rutile (001) TiO2/HfO2 SL, 2/1 cation-plane stacking, stress-free, P21/c symmetry, parent rutile axes (a ≤ b)
functional: PBEsol
remark: the same calculation in r2SCAN+rVV10 missed its lab check; the rutile cell can't hold a distortion that may lower it; functionals give different space groups; undoped rutile TiO2 comes out much too soft
frequency of the a-polarised soft phonon: 143 cm-1
soft-mode frequency ω_s in the b direction: 156 cm-1
polar soft-mode frequency ω_SM along c: 173 cm-1
relative weight of the soft mode in the phonon part of the permittivity (E ∥ a): 0.75
ratio of the soft-mode dielectric strength to the ionic permittivity along b: 0.70
c-axis soft-mode contribution normalized to the c-axis ionic dielectric constant: 0.62

amorphous indium gallium zinc oxide with an atomic ratio of In:Ga:Zn = 1:1:2, O atom (bonded to 2 In and 1 Ga; 3.12 Å from the defect) at an O vacancy (charge 0; the missing O was bonded to 2 Ga and 1 Zn; nearest metals Ga at 1.6 Å, Ga at 1.6 Å, Zn at 2.4 Å, Zn at 3.2 Å and Zn at 3.6 Å)
functional: r²SCAN
remark: such values missed their lab check; a learned potential made the glass
¹⁷O C_Q: 5.54 MHz
asymmetry parameter of the nuclear quadrupole interaction: 0.38

low-density amorphous InGaZnO4 (5.53 g/cm³), Ga atom (bonded to 4 O; 3.43 Å from the defect) at an O vacancy holding one H (charge +1; as H on metal; the missing O was bonded to 4 In; nearest metals In at 2.2 Å, In at 2.3 Å, In at 2.5 Å, In at 2.5 Å and Ga at 3.5 Å)
functional: LAK on r2SCAN geometries
remark: such values missed their lab check; a learned potential made the glass; the sign means little, as η is near 1
⁷¹Ga quadrupole coupling constant (C_Q): 12.4 MHz

Pt ad-cluster of 3 atoms on Cu(100), most stable cluster geometry obtained, surface reaction not included
functional: PBEsol
remark: the same calculation in r2SCAN+rVV10 missed its lab check
cluster binding energy per atom vs. separated adatoms on the surface (positive = bound): 0.35 eV
E_detach (one atom to an isolated adatom): 0.76 eV
energy per atom relative to the bulk metal: 0.47 eV

reaction IrH(PF3)(g) → IrH(g) + PF3(g)
functional: r2SCAN-D4//ωB97X-D3(BJ)
remark: not checked against measurements; includes a large, rough spin-orbit shift
bond dissociation energy (BDE) at 0 K: 2.51 eV

N-site vacancy defect within a 180° ferroelectric domain wall lying in the (10-10) plane of wurtzite GaN, zigzag-type IDB*, defect charge state +1, defect coverage of one per 99 Å² of wall
functional: r2SCAN on r2SCAN+rVV10 geometries
remark: not checked against measurements; uncorrected for its images' field, which can attract the wall
defect–domain-wall binding energy (positive = attractive): 0.255 eV
abs(ΔE) between the two domains: 0.000 eV

Si dangling bond (backed by two O and one Ge) near the interface of SiO2 on Ge(001), in the amorphous SiO2, 1.1 Å away from interface 2
functional: r²SCAN
remark: one site in one model; one charge is only metastable; a nearby site is lower; a lower state of another sort isn't counted; the same calculation in HSE06 missed its lab check
thermodynamic transition level ε(+1/0) relative to the Ge valence band maximum: 1.00 eV
thermodynamic transition level ε(0/-1) relative to the Ge valence band maximum: 0.65 eV

Al0.67Sc0.33N (wurtzite), Ga content 8.33% of cation sites, (0001) film, equibiaxial strain +3%, one SQS realization, cell contents Al28Sc16Ga4N48
functional: r2SCAN+rVV10
mean Z*_⊥(Al), perpendicular to c: 2.66 e
mean Z*_zz of Al (z ∥ c): 2.85 e
mean Z*_⊥(Sc), perpendicular to c: 2.99 e
mean Z*_zz of Sc (z ∥ c): 3.40 e
mean Z*_⊥(Ga), perpendicular to c: 2.68 e
mean Z*_zz of Ga (z ∥ c): 2.96 e

Si0.5Ge0.5(100)-(2×1), with one H on each dimer atom, etch step (*Ge)(*GeH)(*Si)SiH + H2O(g) → (*Ge)(*GeH)SiH(OH) + *SiH (H2O breaking the Si-Si back bond), at the Si that starts bonded to H at 1.49, Si at 2.36, Ge at 2.40 and Ge at 2.45 Å, whose 2.36 Å bond breaks, 1.22 nm² cell
functional: transition-state theory on RPBE//r2SCAN+rVV10
remark: r2SCAN+rVV10 missed its lab check on barriers; one random arrangement of the alloy
log10 of the forward rate per vacant site (s⁻¹) from the gas at a reactant partial pressure of 1 Torr and 25 °C: -25.5
log10 of the forward rate per vacant site (s⁻¹) from the gas at a reactant partial pressure of 1 Torr and 250 °C: -13.6
log10 of the forward rate per vacant site (s⁻¹) from the gas at a reactant partial pressure of 1 Torr and 600 °C: -7.1

hydroxylated m-HfO2(-111) surface (OH coverage: 2.3 nm⁻² terminal, 2.3 nm⁻² bridging), band of the skeletal bend at C bonded to Mo and O (mixed with the skeletal bend at Mo bonded to five C and O; skeletal bend at O bonded to C and Hf; the 3rd highest in wavenumber of 3 such; 4 modes per cell) at the reacting site after the step Mo(CO)6 → Mo(CO)5* + CO, cell covering 1.3 square nanometres
functional: r2SCAN+rVV10
remark: not checked against measurements; the product may have lower forms
per-cell infrared absorption intensity for light polarized normal to the surface: 0.7 km/mol

O3 adsorbed on a (0001) ruthenium surface already carrying 2.5 acetylacetonate groups per square nanometer, 1.59 nm² cell, acac: acetylacetonate
functional: rev-vdW-DF2
remark: this method missed its lab check on clean surfaces; includes a transfer of charge that depends on the cell, and is probably overstated; an adsorbed state may be short-lived; only a state on top of the layer, and a chemisorbed one may have been missed; it may split as it lands
adsorbate binding energy (negative = attractive): -1.18 eV

polar o-ZrO2 with 3.12% of the cations replaced by Sr and 1.56% of the O sites left vacant as compensation, (111) film, -1% biaxial strain, Zr31SrO63 SQS cell, homogeneous polarization switching via Pbcm with O crossing the cation planes
functional: PBEsol
remark: not checked against measurements
energy barrier to polarisation reversal, ΔE_b: 127.6 meV per formula unit
E_reversed − E_initial (dopants fixed in place): -0.5 meV per formula unit
P_s along c (ΔP/2): 63.5 μC cm⁻²